Calculated properties

| compound | case | method | remark | change in the electrostatic potential step (vacuum above minus below) [V] | change in the mean electrostatic potential at GaSe's atoms relative to the polar layer's [V] |
|---|---|---|---|---|---|
| monolayer GaSe on a polar monolayer of α-In2Se3-type In2Te3 | 2×2 on √3×√3 cells, rotated by 30°, the polar layer strained to fit, as the polar layer's dipole switches from away from GaSe to toward it | optB86b-vdW | not checked against measurements | 1.587 | 0.756 |